Computed values

The (001) surface plane of KAuS3 (C2/c, monoclinic) (3.4 Å film) was studied in HSE06, where its computed minimum direct energy gap equals 3.281 eV.
The (100) surface plane of Cs2IrClBr5 (I4mm, tetragonal) (11.0 Å film) was studied in HSE06, where its magnetization M equals 0.11 Bohr magnetons per atom.
Within SCAN, Y2Sc3GaN6 (C2/m, monoclinic) (remark: doubtful: it includes the strain energy of another functional's geometry) is found to have a formation energy of -1.72 eV/atom.
The (10-10) surface plane of Ti3Ir2Ge3 (P-62m, hexagonal) (6.1 Å film) was studied in SOGGA, where its work function Φ equals 4.52 eV.
Zr_Ta (3-fold site) in Ta2NbMoC3 (R3m, rhombohedral) (1 in 8) was studied in r²SCAN, where its ΔE_sub equals -0.29 eV.
Within PBEsol, the (11-20) surface plane of InGaTe (P3m1, trigonal) (4.2 Å film) is found to have a surface energy per unit area of 0.36 J/m2.
V_Cl^0 in cesium silver iron chloride (Fm-3m, cubic) (40-atom cell) was studied in SCAN+rVV10 (remark: not the ground state), where its total magnetization of the cell equals 19 μ_B.
Within r²SCAN+D3(BJ), Y_Ag^0 in BaYAgSSe2 (Cmcm, orthorhombic) (36-atom cell, from the pure elements) (remark: doubtful: it includes the strain energy of another functional's geometry) is found to have a formation enthalpy of -0.35 eV.
Ga substituting for B (9-fold site) in Fe3B4 (Immm) (1 in 20) was studied in r²SCAN+rVV10, where its density of states N(E) averaged over approximately EF ± 0.4 eV equals 0.440 states/eV per atom, its electron spin polarization in an energy window around EF equals -31.83 %, its total magnetization of the cell equals 27.41 μ_B and its highest spin moment of any atom equals 2.221 μ_B.
Within v2-sregTM, the (100) surface plane of Ru2CuAl3 (P4/nmm, tetragonal) (8.5 Å film) is found to have a work function Φ of 4.92 eV.
Within r²SCAN, Pb_As (5-fold site) in La2Pd4As3Te (C222, orthorhombic) (1 in 9) is found to have a ΔE_sub of 0.81 eV.
Within HSE06, Pd3CuAu4 (Cmmm, orthorhombic) is found to have a computed energy band gap of 0.00 eV.
The (110) surface plane of NbCo4Al5 (P4/mmm, tetragonal) (8.0 Å film) was studied in PBEsol, where its density of states N(E) averaged over approximately EF ± 0.2 eV equals 0.704 states/eV per atom.
Within r²SCAN, a neutral Zr vacancy (5-fold site) in Zr5Sb3 (P63/mcm) (32-atom cell) is found to have a density of states N(E) averaged over approximately EF ± 0.4 eV of 0.686 states/eV per atom.
Within HSE06, the (11-20) surface plane of B3P2As (P3m1, trigonal) (4.9 Å film) is found to have a work function Φ of 6.09 eV.
Within r²SCAN, the (110) surface plane of CaSc4Zn5 (P4/mmm, tetragonal) (7.1 Å film) is found to have a mean NN distance of 2.856 Å, a slab thickness between the outermost nuclei of 5.677 Å and a shortest interatomic distance d_min of 2.783 Å.
The (10-10) surface of MgIn2 (P-62m) (14.5 Å film) was studied in PBEsol, where its work function Φ equals 3.77 eV.
The (100) surface plane of In2Al3N5 (C2, monoclinic) (14.6 Å film) was studied in N12 (remark: doubtful: it includes the strain energy of another functional's geometry), where its surface energy per unit area equals 2.53 J/m2.
Within LDA, Sc5MoN6 (C2/m, monoclinic) is found to have a density of states N(E) averaged over approximately EF ± 0.4 eV of 0.367 states/eV per atom.
Within r²SCAN+SOC, K2NaCuF6 elpasolite (remark: not the ground state) is found to have a highest spin moment of any atom of 1.151 μ_B and a maximum on-site orbital magnetic moment (absolute value) of 0.071 μ_B.
SrCuInSeS2 (Cmc21) was studied in r²SCAN, where its direction-averaged hole mass mh (harmonic mean) equals 0.811 m_e and its ΔH_mix relative to SrCuInS3 (Cmcm) and SrCuInSe3 (Cmcm) equals -4.11 meV/atom.
Within HSE12s, HgPb2Br4 (C2/m) is found to have a computed energy band gap of 1.98 eV.
Within r²SCAN+SOC, Ti3Nb2Ru5 (P4/mmm, tetragonal) (remark: doubtful: it includes the strain energy of another functional's geometry) is found to have a formation energy of -0.61 eV/atom.
Ag2CdGeSTe3 (Cm, monoclinic) was studied in r²SCAN, where its computed energy band gap equals 0.25 eV.